Simulation summary

At the DFT-r2SCAN level, ScHf₂Sn [Cmcm] shows a r2SCAN logarithmically averaged phonon energy ħω_log of 13.6 meV and a twice the first moment of the Eliashberg function α²F(ω) in r2SCAN of 90 meV².

At the DFT-r2SCAN level, LaIn3 [Pm-3m] shows a r2SCAN logarithmically averaged phonon energy ħω_log of 9.5 meV, a clean-limit London penetration depth (r2SCAN) of 42 nm, an intrinsic coherence length ξ0 from r²SCAN of 505 nm, a superconducting gap variation over the Fermi surface (r2SCAN) of 30 % and a twice the first moment of the Eliashberg function α²F(ω) in r2SCAN of 70 meV².

According to DFT-r2SCAN, InTe-II has a r2SCAN logarithmically averaged phonon energy ħω_log of 8.2 meV, a clean-limit London penetration depth (r2SCAN) of 40 nm, an intrinsic coherence length ξ0 from r²SCAN of 240 nm, a superconducting gap variation over the Fermi surface (r2SCAN) of 28 % and a twice the first moment of the Eliashberg function α²F(ω) in r2SCAN of 70 meV².

At the DFT-r2SCAN level, Ag₄Zn₃Al₂ [P1̄] shows a r2SCAN logarithmically averaged phonon energy ħω_log of 14.2 meV and a twice the first moment of the Eliashberg function α²F(ω) in r2SCAN of 96 meV².

According to DFT-r2SCAN, HfZr₂C₂ [C2/m] has a r2SCAN logarithmically averaged phonon energy ħω_log of 31.4 meV and a twice the first moment of the Eliashberg function α²F(ω) in r2SCAN of 535 meV².

At the DFT-r2SCAN level, Zr₂Mo₂C₃ [R3̄m] shows a r2SCAN logarithmically averaged phonon energy ħω_log of 25.2 meV, a clean-limit London penetration depth (r2SCAN) of 52 nm, an intrinsic coherence length ξ0 from r²SCAN of 52 nm, a superconducting gap variation over the Fermi surface (r2SCAN) of 28 % and a twice the first moment of the Eliashberg function α²F(ω) in r2SCAN of 1109 meV².

According to DFT-r2SCAN, Nb2BN [Cmcm] has a r2SCAN logarithmically averaged phonon energy ħω_log of 24.7 meV, a clean-limit London penetration depth (r2SCAN) of 52 nm, an intrinsic coherence length ξ0 from r²SCAN of 149 nm, a superconducting gap variation over the Fermi surface (r2SCAN) of 233 % and a twice the first moment of the Eliashberg function α²F(ω) in r2SCAN of 726 meV².

At the DFT-r2SCAN level, Hf₃BN₂ [Cmcm] shows a r2SCAN logarithmically averaged phonon energy ħω_log of 24.2 meV, a clean-limit London penetration depth (r2SCAN) of 53 nm, an intrinsic coherence length ξ0 from r²SCAN of 218 nm, a superconducting gap variation over the Fermi surface (r2SCAN) of 84 %, a twice the first moment of the Eliashberg function α²F(ω) in r2SCAN of 883 meV² and a depairing current density Jd of the defect-free crystal of 16.6 MA/cm².

According to DFT-r2SCAN, Mo₂BC [Cmcm] has a r2SCAN logarithmically averaged phonon energy ħω_log of 14.6 meV, a clean-limit London penetration depth (r2SCAN) of 57 nm, an intrinsic coherence length ξ0 from r²SCAN of 36 nm, a superconducting gap variation over the Fermi surface (r2SCAN) of 160 % and a twice the first moment of the Eliashberg function α²F(ω) in r2SCAN of 769 meV².

According to DFT-r2SCAN, KAgCd [Imm2] has a r2SCAN logarithmically averaged phonon energy ħω_log of 7.2 meV and a twice the first moment of the Eliashberg function α²F(ω) in r2SCAN of 23 meV².

According to DFT-r2SCAN, Sc4AsS3 [I4/mmm] has a r2SCAN logarithmically averaged phonon energy ħω_log of 19.9 meV, a clean-limit London penetration depth (r2SCAN) of 45 nm, an intrinsic coherence length ξ0 from r²SCAN of 372 nm, a superconducting gap variation over the Fermi surface (r2SCAN) of 77 % and a twice the first moment of the Eliashberg function α²F(ω) in r2SCAN of 256 meV².

According to DFT-r2SCAN, Ta2Te [P4/nmm] has a r2SCAN logarithmically averaged phonon energy ħω_log of 10.7 meV, a clean-limit London penetration depth (r2SCAN) of 134 nm, an intrinsic coherence length ξ0 from r²SCAN of 10 nm, a superconducting gap variation over the Fermi surface (r2SCAN) of 41 % and a twice the first moment of the Eliashberg function α²F(ω) in r2SCAN of 212 meV².

At the DFT-r2SCAN level, ScCu₂ [I4/mmm] shows a r2SCAN logarithmically averaged phonon energy ħω_log of 14.8 meV and a twice the first moment of the Eliashberg function α²F(ω) in r2SCAN of 91 meV².

At the DFT-r2SCAN level, V₃W₅ [P4/mmm] shows a r2SCAN logarithmically averaged phonon energy ħω_log of 20.9 meV and a twice the first moment of the Eliashberg function α²F(ω) in r2SCAN of 145 meV².

At the DFT-r2SCAN level, PtGe₂ [Pnnm] shows a r2SCAN logarithmically averaged phonon energy ħω_log of 12.7 meV, a clean-limit London penetration depth (r2SCAN) of 55 nm, an intrinsic coherence length ξ0 from r²SCAN of 1127 nm and a twice the first moment of the Eliashberg function α²F(ω) in r2SCAN of 127 meV².

At the DFT-r2SCAN level, Nb₃Te₂ [I4/mmm] shows a r2SCAN logarithmically averaged phonon energy ħω_log of 14.1 meV, a clean-limit London penetration depth (r2SCAN) of 59 nm, an intrinsic coherence length ξ0 from r²SCAN of 384 nm, a superconducting gap variation over the Fermi surface (r2SCAN) of 80 % and a twice the first moment of the Eliashberg function α²F(ω) in r2SCAN of 152 meV².

At the DFT-r2SCAN level, YPt₈P₂ [C2/m] shows a r2SCAN logarithmically averaged phonon energy ħω_log of 9.7 meV, a clean-limit London penetration depth (r2SCAN) of 65 nm, an intrinsic coherence length ξ0 from r²SCAN of 1130 nm and a twice the first moment of the Eliashberg function α²F(ω) in r2SCAN of 99 meV².

At the DFT-r2SCAN level, Pt₂Ge [I4/mmm] shows a r2SCAN logarithmically averaged phonon energy ħω_log of 9.0 meV and a twice the first moment of the Eliashberg function α²F(ω) in r2SCAN of 48 meV².

At the DFT-r2SCAN level, SrPd₄As₂ [P4₂/mnm] shows a r2SCAN logarithmically averaged phonon energy ħω_log of 12.3 meV and a twice the first moment of the Eliashberg function α²F(ω) in r2SCAN of 77 meV².

According to DFT-r2SCAN, Nb₄SnC₂ [Cmcm] has a r2SCAN logarithmically averaged phonon energy ħω_log of 18.2 meV, a clean-limit London penetration depth (r2SCAN) of 85 nm, an intrinsic coherence length ξ0 from r²SCAN of 34 nm, a superconducting gap variation over the Fermi surface (r2SCAN) of 27 % and a twice the first moment of the Eliashberg function α²F(ω) in r2SCAN of 617 meV².

According to DFT-r2SCAN, Sc₂AsSe [P6₃/mmc] has a r2SCAN logarithmically averaged phonon energy ħω_log of 22.4 meV and a twice the first moment of the Eliashberg function α²F(ω) in r2SCAN of 168 meV².

At the DFT-r2SCAN level, Ti₂InN MAX phase shows a r2SCAN logarithmically averaged phonon energy ħω_log of 27.7 meV, a clean-limit London penetration depth (r2SCAN) of 70 nm, an intrinsic coherence length ξ0 from r²SCAN of 309 nm, a superconducting gap variation over the Fermi surface (r2SCAN) of 118 % and a twice the first moment of the Eliashberg function α²F(ω) in r2SCAN of 542 meV².

According to DFT-r2SCAN, Zr₄BN₂ [C2/m] has a r2SCAN logarithmically averaged phonon energy ħω_log of 30.6 meV, a λL (clean limit) of 72 nm, an intrinsic coherence length ξ0 from r²SCAN of 508 nm, a superconducting gap variation over the Fermi surface (r2SCAN) of 74 % and a twice the first moment of the Eliashberg function α²F(ω) in r2SCAN of 698 meV².